DFT results

LAK on r2SCAN geometries gives an O atom (bonded to 1 In, 1 Ga and 1 Zn; 2.92 Å from the defect) at an O vacancy holding one H (charge +1; as H on metal; the missing O was bonded to 1 In, 2 Ga and 1 Zn; nearest metals Ga at 1.7 Å, In at 2.5 Å, Ga at 2.6 Å, Zn at 2.7 Å and Ga at 3.4 Å) in low-density amorphous structure of InGaZnO4 at 5.53 grams per cubic centimetre (remark: such values missed their lab check; a learned potential made the glass; the sign means little, as η is near 1) a ¹⁷O C_Q of -4.12 MHz.